[DFT-PBEsol] V8Ni in I4/mmm (remark: without LO-TO splitting): ω_max(Γ) = 313 cm-1
[v2-sregTM] AgCu2Al4 in I4mm, no. 107: calculated Eg = 0.0 eV
[DFT-r2SCAN] CuAu3Ag6 in C2, no. 5 (remark: doubtful: the k-mesh, or the interpolation on it, may be too coarse): mean density of states in a window of roughly ±0.4 eV centred on EF = 0.254 states/eV per atom
[r²SCAN+D4] In3Ga2AsSb4 in Imm2, (100) surface, 8.9 Å film: calculated Eg = 0.8 eV
[r²SCAN+D3(BJ)] kesterite-type Cu2ZnGeTe4, Ir_Cu (site 2 of 2), 1 in 8 (remark: doubtful): substitution energy E_sub = 1.6 eV
[DFT-HSE06] Hf2FePtSb2 in I-42d, no. 122 (remark: doubtful): me* = 1.29 m0
[DFT-HSE06] V2Pd5 in C2/c, (100) surface, 12.1 Å film: mean density of states in a window of roughly ±0.2 eV centred on EF = 0.373 states/eV per atom, near-EF spin polarization = 6.74 %, max. atomic spin moment ms = 2.220 Bohr magnetons
[DFT-r2SCAN] RhPt2B(100) surface in Pmmn, no. 59, 6.9 Å film: ⟨dNN⟩ = 2.043 Å, distance between the top and bottom atomic planes of the slab = 5.366 Å, shortest interatomic contact = 1.927 Å